DFT results

crystal & symmetry & system & method & result \\
\hline
RuLaCa$_{2}$O$_{6}$ & Pc, no. 7 & temperature: 300 & Boltzmann equation in PET-OMat, on a structure that the potential relaxed and DFT didn't & average fractional linewidth Γ/ω at T = 300 K from the phonon BTE with an ML potential 4.02 %; off-diagonal share of the lattice thermal conductivity at 300 K in an MLIP-based BTE calculation 27.96 %; four-phonon scattering fraction for heat-carrying phonons at 300 K (BTE, MLIP) 11.4 %; Λ at κ$_{cum}$/κ$_{L}$ = 0.5 (MLP-based phonon BTE, 300 K) 14.7 nm \\
tetragonal spinel cupric chromite & - & temperature: 300, grain: 20 & Boltzmann equation in PET-OMat, on a structure that the potential relaxed and DFT didn't & average fractional linewidth Γ/ω at T = 300 K from the phonon BTE with an ML potential 1.20 %; off-diagonal share of the lattice thermal conductivity at 300 K in an MLIP-based BTE calculation 4.47 %; four-phonon scattering fraction for heat-carrying phonons at 300 K (BTE, MLIP) 11.6 %; Λ at κ$_{cum}$/κ$_{L}$ = 0.5 (MLP-based phonon BTE, 300 K) 38.3 nm \\
nickel(II) hexachlorostannate(IV) & P$\bar{3}$1c, no. 163 & temperature: 300 & Boltzmann equation in PET-OMat, on a structure that the potential relaxed and DFT didn't & average fractional linewidth Γ/ω at T = 300 K from the phonon BTE with an ML potential 2.36 %; off-diagonal share of the lattice thermal conductivity at 300 K in an MLIP-based BTE calculation 2.96 %; four-phonon scattering fraction for heat-carrying phonons at 300 K (BTE, MLIP) 6.6 %; Λ at κ$_{cum}$/κ$_{L}$ = 0.5 (MLP-based phonon BTE, 300 K) 43.0 nm \\
Pd$_{2}$Ac$_{5}$O$_{12}$ & C2/m, no. 12 & temperature: 300 & Boltzmann equation in PET-OMat, on a structure that the potential relaxed and DFT didn't & average fractional linewidth Γ/ω at T = 300 K from the phonon BTE with an ML potential 1.34 %; off-diagonal share of the lattice thermal conductivity at 300 K in an MLIP-based BTE calculation 4.35 %; four-phonon scattering fraction for heat-carrying phonons at 300 K (BTE, MLIP) 4.2 %; Λ at κ$_{cum}$/κ$_{L}$ = 0.5 (MLP-based phonon BTE, 300 K) 52.6 nm \\
ZnMnSnO4 & P4122 & temperature: 300 & Boltzmann equation in PET-OMat, on a structure that the potential relaxed and DFT didn't & average fractional linewidth Γ/ω at T = 300 K from the phonon BTE with an ML potential 3.24 %; off-diagonal share of the lattice thermal conductivity at 300 K in an MLIP-based BTE calculation 11.62 %; four-phonon scattering fraction for heat-carrying phonons at 300 K (BTE, MLIP) 7.4 %; Λ at κ$_{cum}$/κ$_{L}$ = 0.5 (MLP-based phonon BTE, 300 K) 53.9 nm \\
orthorhombic chromium(III) vanadate & Cmcm, no. 63 & temperature: 300 & Boltzmann equation in PET-OMat, on a structure that the potential relaxed and DFT didn't & average fractional linewidth Γ/ω at T = 300 K from the phonon BTE with an ML potential 0.70 %; off-diagonal share of the lattice thermal conductivity at 300 K in an MLIP-based BTE calculation 1.00 %; four-phonon scattering fraction for heat-carrying phonons at 300 K (BTE, MLIP) 4.0 %; Λ at κ$_{cum}$/κ$_{L}$ = 0.5 (MLP-based phonon BTE, 300 K) 59.5 nm \\
SrCdF4 & I41/a & temperature: 300 & Boltzmann equation in PET-MAD, on a structure that the potential relaxed and DFT didn't & average fractional linewidth Γ/ω at T = 300 K from the phonon BTE with an ML potential 12.61 % \\
Nd2MnPdO6 & P21/c & temperature: 300 & Boltzmann equation in PET-OMat, on a structure that the potential relaxed and DFT didn't & average fractional linewidth Γ/ω at T = 300 K from the phonon BTE with an ML potential 2.60 %; off-diagonal share of the lattice thermal conductivity at 300 K in an MLIP-based BTE calculation 10.00 %; four-phonon scattering fraction for heat-carrying phonons at 300 K (BTE, MLIP) 5.0 %; Λ at κ$_{cum}$/κ$_{L}$ = 0.5 (MLP-based phonon BTE, 300 K) 32.9 nm \\
Cu$_{3}$Mo$_{2}$O$_{10}$H$_{2}$ & P$\bar{1}$, no. 2 & temperature: 300 & Boltzmann equation in PET-OMat, on a structure that the potential relaxed and DFT didn't & average fractional linewidth Γ/ω at T = 300 K from the phonon BTE with an ML potential 5.69 %; off-diagonal share of the lattice thermal conductivity at 300 K in an MLIP-based BTE calculation 34.05 %; four-phonon scattering fraction for heat-carrying phonons at 300 K (BTE, MLIP) 22.8 %; Λ at κ$_{cum}$/κ$_{L}$ = 0.5 (MLP-based phonon BTE, 300 K) 4.9 nm \\
VPbO$_{3}$ & P4mm, no. 99 & temperature: 300 & Boltzmann equation in PET-OMat, on a structure that the potential relaxed and DFT didn't & average fractional linewidth Γ/ω at T = 300 K from the phonon BTE with an ML potential 2.59 %; off-diagonal share of the lattice thermal conductivity at 300 K in an MLIP-based BTE calculation 3.22 %; four-phonon scattering fraction for heat-carrying phonons at 300 K (BTE, MLIP) 11.4 %; Λ at κ$_{cum}$/κ$_{L}$ = 0.5 (MLP-based phonon BTE, 300 K) 41.4 nm \\
lithium bromide & Fm$\bar{3}$m, no. 225 & temperature: 300 & Boltzmann equation in PET-MAD, on a structure that the potential relaxed and DFT didn't & average fractional linewidth Γ/ω at T = 300 K from the phonon BTE with an ML potential 36.88 % \\
Gd$_{2}$EuTe$_{4}$ & Pnma, no. 62 & temperature: 300 & Boltzmann equation in PET-OMat, on a structure that the potential relaxed and DFT didn't & average fractional linewidth Γ/ω at T = 300 K from the phonon BTE with an ML potential 3.51 %; off-diagonal share of the lattice thermal conductivity at 300 K in an MLIP-based BTE calculation 28.16 %; four-phonon scattering fraction for heat-carrying phonons at 300 K (BTE, MLIP) 16.0 %; Λ at κ$_{cum}$/κ$_{L}$ = 0.5 (MLP-based phonon BTE, 300 K) 6.6 nm \\
MnAs$_{2}$O$_{6}$ & P$\bar{3}$1m, no. 162 & temperature: 300 & Boltzmann equation in PET-OMat, on a structure that the potential relaxed and DFT didn't & average fractional linewidth Γ/ω at T = 300 K from the phonon BTE with an ML potential 1.26 %; off-diagonal share of the lattice thermal conductivity at 300 K in an MLIP-based BTE calculation 3.75 %; four-phonon scattering fraction for heat-carrying phonons at 300 K (BTE, MLIP) 6.5 %; Λ at κ$_{cum}$/κ$_{L}$ = 0.5 (MLP-based phonon BTE, 300 K) 25.3 nm \\
MoMgLiO$_{4}$Cl & P2$_{1}$/m, no. 11 & temperature: 300 & Boltzmann equation in PET-MAD, on a structure that the potential relaxed and DFT didn't & average fractional linewidth Γ/ω at T = 300 K from the phonon BTE with an ML potential 10.80 % \\
disodium sulfite & P$\bar{3}$, no. 147 & temperature: 300 & Boltzmann equation in PET-MAD, on a structure that the potential relaxed and DFT didn't & average fractional linewidth Γ/ω at T = 300 K from the phonon BTE with an ML potential 9.05 % \\
CuSc$_{2}$Se & Cmcm, no. 63 & temperature: 300 & Boltzmann equation in PET-MAD, on a structure that the potential relaxed and DFT didn't & average fractional linewidth Γ/ω at T = 300 K from the phonon BTE with an ML potential 1.06 %; off-diagonal share of the lattice thermal conductivity at 300 K in an MLIP-based BTE calculation 3.31 %; four-phonon scattering fraction for heat-carrying phonons at 300 K (BTE, MLIP) 10.7 %; Λ at κ$_{cum}$/κ$_{L}$ = 0.5 (MLP-based phonon BTE, 300 K) 13.2 nm \\